trigonal Hf3 N1 Si3 Ta1 W1(11-22) in P-31m by r²SCAN → work function 3.98 eV
rhombohedral H1 S2 Ta1 in R3m by r²SCAN+rVV10 → net magnetic moment 0.00 μB per atom
monoclinic Ge1 Mg35 Mn4 O40 in Cm by r²SCAN+U → bulk modulus 163 GPa
triclinic Cr2 O5 Ti1 in P-1 by r²SCAN+U → density 4.71 g/cm³, energy above competing phases 9 meV/atom